Simulation summary

## cubic BN (F-43m) with Ge on 1.56% of the N sites (1.3×10²¹ cm⁻³), periodic array of neutral dopants, at the undoped r2SCAN lattice, site symmetry 3m, no spin-orbit coupling
LAK on r2SCAN geometries results
remark: not checked against measurements; another form is close in energy, and other methods may prefer it
Ge character of the CBM: 2.0 %
CBM spin splitting (minority − majority): 0.023 eV